First-principles data

Within DFT-PBEsol, tantalum at the coincidence-lattice interface between Ru(0001) and the Si-terminated (111) face of cubic 3C-SiC (one solute atom per 0.76 nm², matched at 4:3 surface cells, rotated by 30°, SiC strained by 1.4% and 1.4%) (remark: not checked against measurements; an idealized interface, with no sites tried inside the SiC) is found to have a segregation energy at the preferred site with respect to the substitutional position in bulk Ru (negative = exothermic) of -0.94 eV.
the reaction H₂O + Si(OH)₃(CH₂CH₂SiH₃) → SiH₃(CH₂CH₃) + Si(OH)₄ in aqueous solution (undissociated molecules at 1 mol/L in pure water, no explicit solvent) was studied in r2SCAN-D4/SMD//B3LYP-D4 (remark: checked against only a few measurements), where its change in Gibbs energy on reaction at 25 °C equals -112.9 kJ/mol.